Within HISS, interstitial O in amorphous InGaZnO4 (at a site where it rests at charge 0 as a peroxide ion, with O bonded to Ga at 2.04 Å, Zn at 2.16 Å, In at 2.27 Å, and O bonded to Ga at 2.06 Å, Ga at 2.15 Å, In at 2.42 Å, Fermi level at the conduction band minimum, against ½O2) (remark: a learned potential made the glass; not checked against measurements, and a related check on crystals missed; one site in one model; includes a lasting rearrangement of the glass) is found to have an energy required to form the defect in charge state -2 of -1.92 eV.

Within transition-state theory on RPBE with r2SCAN+rVV10's prefactor, a single molybdenum adatom at an A-type step, with its square microfacet, on Au(111) (remark: the same calculation in r2SCAN+rVV10 missed its lab check on barriers; the adatom is metastable, as it's lower once it enters or rearranges the surface; only a scale, as the barrier is under 3 kT) is found to have an adatom jump rate per path on the terrace at 250 °C of 1.1e+11 s⁻¹ and an adatom jump rate per path on the terrace at 400 °C of 2e+11 s⁻¹.

Within r2SCAN+rVV10//rev-vdW-DF2, SiH$_4$* dissociation to SiH$_3$* + H* on Cl/Mo(321) with 7.2 Cl atoms/nm² (periodic surface cell of 1.11 square nanometres) (remark: the same calculation in rev-vdW-DF2 missed its lab check on clean surfaces' barriers; the clean surface's value is doubtful) is found to have a ΔΔE_TS (covered − clean, each vs. gas phase) of 1.43 eV.

Within PBEsol, zinc at the coincidence-lattice interface between the (110) face of Mo and the (0001) face of Ti (areal solute density 1/1.05 nm⁻², commensurate 15:14 surface cells, θ = 0.4°, ε(Ti) = 1.4%, -0.6%) (remark: not checked against measurements; an idealized interface, with no sites tried inside the Ti; the partner has distorted; may depend strongly on the coverage) is found to have an energy change on moving the solute from a substitutional site in bulk Mo to the most stable segregation site of -1.31 eV.

Within transition-state theory on PBEsol, a Cl adatom on Hf(0001) (remark: the same calculation in r2SCAN+rVV10 missed its lab check on barriers) is found to have a hopping rate per path in the easiest direction at 25 °C of 2.4e+09 s⁻¹, a hopping rate per path in the easiest direction at 100 °C of 1e+10 s⁻¹, a hopping rate per path in the easiest direction at 250 °C of 5e+10 s⁻¹ and a hopping rate per path in the easiest direction at 400 °C of 1.2e+11 s⁻¹.

Within r2SCAN+rVV10, the etch step (*Si)3Si(OH) + HCl(g) → (*Si)3SiCl + H2O(g) (HCl replacing OH) on Si(111), with one OH on each top Si atom (1.15 nm² cell) (remark: a proton is already shared or passed in the adsorbed state) is found to have a ΔE$_{ZPE}$ of adsorption into the pre-reaction state of 0.08 eV.

Within PBEsol, the band of the O-H stretch of OH bonded to Hf (the 3rd highest in wavenumber of 3 such; one mode per cell) at the reacting site before the step Hf-O-H* + Zr(NMe2)4 → Hf-O-Zr(NMe2)3* + HNMe2 (earlier: HfCl4 binds at O-H and loses Cl as HCl, then H2O replaces the grafted group's Cl with OH, releasing HCl (three times)) on α-cristobalite SiO$_2$(101) slab bearing 4.9 single silanols (≡Si-OH) per square nanometer of surface (slab model with a cell area of 1.6 nm²) is found to have a mean internuclear distance r of the bonds taking part in the stretch of 0.973 angstrom.

Within transition-state theory on PBEsol with r2SCAN+rVV10's prefactor, a single W adatom on W(110) with 25% of the surface-layer atoms replaced by Zr (remark: not checked against measurements; the added element's arrangement is assumed) is found to have a hopping rate per path in the easiest direction at 25 °C of 1.4e-29 s⁻¹, a hopping rate per path in the easiest direction at 100 °C of 3e-21 s⁻¹, a hopping rate per path in the easiest direction at 250 °C of 9.4e-12 s⁻¹ and a hopping rate per path in the easiest direction at 400 °C of 1.7e-06 s⁻¹.